First-principles data

Calculations on a surface F atom (bonded to 2 Hf; 0.2 Å below the adsorbate-free surface's top heavy atom; one of 3 alike) beside intact adsorbed SiH(NMe2)3 on fluorinated m-HfO2(-111) at a coverage of 18.3 F atoms nm⁻² (coverage 0.76 per nm²) with PBEsol ΔSCF on r²SCAN+rVV10 geometries (remark: its lab check passed, but had no case like this; the surface is metastable, as it has a lower form; a bond of the surface opens) yield a F 1s core-level binding energy (CLBE, from the surface's pre-adsorption vacuum level, aligned to one measured peak) of 692.66 eV.
With PBEsol ΔSCF on r²SCAN+rVV10 geometries, we obtain for a surface F atom (bonded to H and Al; level with the adsorbate-free surface's top heavy atom) beside intact adsorbed HF on AlN(0001), with three F for every four top Al atoms (coverage 1.00 per nm²) (remark: its lab check passed, but had no case like this; the slab has an unscreened polarization field; partly dissociated, with a bond stretched by over 18%; the slab's own field lowers the top's lines by roughly 0.55 eV against the substrate's; a bond of the surface opens) a F 1s core-level binding energy (CLBE, from the surface's pre-adsorption vacuum level, aligned to one measured peak) of 693.03 eV.
Calculations on an F atom (bonded to 2 Ga of the surface) of reacted NF3 (split into N2 (with N from the slab, on Ga) and 3 × F (on Ga)) on clean (10-10) surface of GaN (coverage 1.01 per nm²) with r²SCAN ΔSCF on r²SCAN+rVV10 geometries (remark: its lab check passed, but had no case like this; other products may be lower) yield a F 1s core-level binding energy (CLBE, from the surface's pre-adsorption vacuum level, aligned to one measured peak) of 690.55 eV.
With PBEsol ΔSCF on r²SCAN+rVV10 geometries, we obtain for an F atom (bonded to Mo; F-Mo 1.84 Å; one of 2 alike) of intact adsorbed MoF6 on clean anatase TiO2(101) surface (coverage 0.86 per nm²) (remark: its lab check passed, but had no case like this; at best metastable, as a reacted form is lower) a F 1s core-level binding energy (CLBE, from the surface's pre-adsorption vacuum level, aligned to one measured peak) of 690.27 eV.